First-principles data

Q: What does LAK on r2SCAN geometries give for an O atom (bonded to 1 In and 2 Ga; 3.90 Å from the defect) at an O vacancy with two H 4.0 and 5.8 Å away (charge +2; as one H on metal and a hydroxyl; the missing O was bonded to 3 Ga; the metals nearest to the vacant site are Ga at 2.1 Å, Ga at 2.2 Å, Ga at 2.6 Å, Ga at 2.8 Å and Ga at 3.0 Å) in amorphous In-Ga oxide (In:Ga = 1:5) (remark: such values missed their lab check; a learned potential made the glass; includes a lasting rearrangement of the glass)?
A: The ¹⁷O quadrupolar coupling constant C_Q is 5.91 MHz.

Q: What does LAK on r2SCAN geometries give for an O atom (bonded to 3 In at 2.04 to 2.12 Å) in a-InGaZnO (In:Ga:Zn = 10:1:1) (defect-free quenched configuration #6) (remark: such values missed their lab check; a learned potential made the glass)?
A: The ¹⁷O quadrupolar coupling constant C_Q is 5.10 MHz.

Q: What does LAK on r2SCAN geometries give for an O atom (bonded to 3 In and 1 Zn at 1.98 to 2.20 Å) in a-InGaZnO (In:Ga:Zn = 2:3:1) (defect-free quenched configuration #5) (remark: such values missed their lab check; a learned potential made the glass)?
A: The ¹⁷O quadrupolar coupling constant C_Q is -1.87 MHz.

Q: What does DFT (r2SCAN) give for an O atom (bonded to 3 In and 1 Ga; 2.88 Å from the defect) at interstitial H (charge +1; as a hydroxyl; nearest metals Ga at 2.4 Å, Zn at 2.5 Å, In at 2.6 Å, In at 3.1 Å and Zn at 3.1 Å) in a-InGaZnO$_4$ model prepared by cooling at 3 K/ps (remark: such values missed their lab check; a learned potential made the glass)?
A: The ¹⁷O quadrupolar coupling constant C_Q is 2.39 MHz and the η$_Q$ is 0.46.

Task: estimate the DFT (r2SCAN) result for an O atom (bonded to 1 In and 2 Zn; to 1 In and 3 Zn without the defect; 1.73 Å from the defect) at interstitial H (charge +1; as a hydroxyl; nearest metals Zn at 2.2 Å, Zn at 2.4 Å, Zn at 2.6 Å, Zn at 2.7 Å and In at 2.8 Å) in a-InZnO (In:Zn = 1:5) (remark: such values missed their lab check; a learned potential made the glass).
Answer: ¹⁷O quadrupolar coupling constant C_Q 3.38 MHz and η$_Q$ 0.81

Q: What does r2SCAN with semicore states give for an O atom (bonded to 2 Ga and 1 Zn at 1.81 to 2.03 Å) in a-GaZnO (Ga:Zn = 2:1) (defect-free quenched configuration #7) (remark: such values missed their lab check; a learned potential made the glass)?
A: The ¹⁷O quadrupolar coupling constant C_Q is -4.41 MHz.

Task: estimate the HSE06 on r2SCAN geometries result for an O atom (bonded to 1 Ga and 3 Zn; 2.59 Å from the defect) at interstitial H (charge +1; as a hydroxyl; nearest metals Zn at 2.3 Å, Zn at 2.4 Å, Ga at 2.6 Å, Zn at 2.7 Å and Zn at 3.1 Å) in a-GaZnO (Ga:Zn = 1:2) (remark: such values missed their lab check; a learned potential made the glass; includes a lasting rearrangement of the glass; the sign means little, as η is near 1).
Answer: ¹⁷O quadrupolar coupling constant C_Q 2.72 MHz

Task: estimate the r2SCAN with semicore states result for an O atom (bonded to 1 In, 1 Ga and 2 Zn at 1.94 to 2.20 Å) in a-InGaZnO (In:Ga:Zn = 1:3:6) (defect-free quenched configuration #7) (remark: such values missed their lab check; a learned potential made the glass).
Answer: ¹⁷O quadrupolar coupling constant C_Q 2.53 MHz

Task: estimate the LAK on r2SCAN geometries result for an O atom (bonded to 3 Ga at 1.86 to 1.97 Å) in a-GaZnO (Ga:Zn = 5:1) (defect-free quenched configuration #4) (remark: such values missed their lab check; a learned potential made the glass).
Answer: ¹⁷O quadrupolar coupling constant C_Q 4.88 MHz

Q: What does DFT (r2SCAN) give for an O atom (bonded to 3 Ga; 2.97 Å from the defect) at an O vacancy (charge +2; the missing O was bonded to 3 Ga; nearest metals Ga at 2.3 Å, Ga at 2.3 Å, Ga at 2.9 Å, Zn at 3.0 Å and Ga at 3.0 Å) in amorphous In-Ga-Zn oxide (In:Ga:Zn = 1:4:1) (remark: such values missed their lab check; a learned potential made the glass; includes a lasting rearrangement of the glass)?
A: The ¹⁷O quadrupolar coupling constant C_Q is 5.97 MHz and the η$_Q$ is 0.44.

Task: estimate the DFT (r2SCAN) result for an O atom (bonded to 2 Ga and 1 Zn; 3.35 Å from the defect) at an O vacancy (charge 0; the missing O was bonded to 3 Ga; nearest metals Ga at 1.5 Å, Ga at 1.9 Å, Ga at 2.1 Å, Zn at 3.2 Å and Zn at 3.6 Å) in a-GaZnO (Ga:Zn = 1:1) (remark: such values missed their lab check; a learned potential made the glass; includes a lasting rearrangement of the glass).
Answer: ¹⁷O quadrupolar coupling constant C_Q 4.34 MHz and η$_Q$ 0.82

Q: What does DFT (r2SCAN) give for an O atom (bonded to 2 Ga and 1 Zn; 3.01 Å from the defect) at interstitial H (charge -1; as H on metal; nearest metals Zn at 1.6 Å, Ga at 1.7 Å, Ga at 3.1 Å, Zn at 3.2 Å and Zn at 3.4 Å) in a-GaZnO (Ga:Zn = 1:5) (remark: such values missed their lab check; a learned potential made the glass; usually not the lowest form at this charge)?
A: The ¹⁷O quadrupolar coupling constant C_Q is 5.76 MHz and the η$_Q$ is 0.56.